DFT results

Within GGA-PBEsol, substitutional sulfur paired with substitutional carbon in diamond-cubic germanium (Fd-3m) (at the measured lattice, charge +1, C3v symmetry) is found to have a mean bond length d_C–Ge from the defect C to its 3 nearest Ge atoms (64-atom host supercell, 1×1×1 k-mesh) of 1.961 angstrom and a mean bond length d_S–Ge from the defect S to its 3 nearest Ge atoms (64-atom host supercell, 1×1×1 k-mesh) of 2.407 angstrom.